MgCd$_{3}$Se$_{3}$Te (#38)
functional: hybrid DFT (HSE06)
formation energy from the elements: -0.86 eV atom⁻¹

Mg$_{2}$LaBiO$_{6}$ (#146), R3-ordered, unlike-pair fraction 62%
functional: DFT (r2SCAN)
formation energy from the elements: -2.42 eV atom⁻¹

CaMg$_{2}$NiSe$_{4}$ (#69)
functional: DFT (r2SCAN)
formation energy from the elements: -1.30 eV atom⁻¹

CrIr$_{2}$Rh (#123)
functional: PET-OMat-S (machine-learned potential)
formation energy from the elements: -0.19 eV atom⁻¹

TaAu$_{2}$Pd (#59)
functional: LAK
remark: doubtful: it includes the strain energy of another functional's geometry
formation energy from the elements: -0.06 eV atom⁻¹

Ti$_{6}$Ga$_{2}$N (#225)
functional: DFT (r2SCAN)
formation energy from the elements: -0.75 eV atom⁻¹

Nb$_{2}$Pt$_{2}$Se$_{5}$Te$_{3}$ (#156)
functional: hybrid DFT (HSE06)
remark: doubtful: it includes the strain energy of another functional's geometry
formation energy from the elements: -0.53 eV atom⁻¹

MgIn$_{5}$O$_{8}$ (#216)
functional: vdW-DF-cx
remark: doubtful: it includes the strain energy of another functional's geometry
formation energy from the elements: -1.79 eV atom⁻¹

Pd$_{2}$In$_{3}$Bi (#42)
functional: hybrid DFT (HSE06)
formation energy from the elements: -0.47 eV atom⁻¹

PbZrTi$_{2}$O$_{7}$ (#11)
functional: MACE-MPA-0 (machine-learned potential)
formation energy from the elements: -2.94 eV atom⁻¹

CaMgGe (#189)
functional: DFT-LDA
formation energy from the elements: -0.63 eV atom⁻¹

ZrTaSTe3 (P3m1)
functional: DFT-LDA
remark: doubtful: it includes the strain energy of another functional's geometry
formation energy from the elements: -0.75 eV atom⁻¹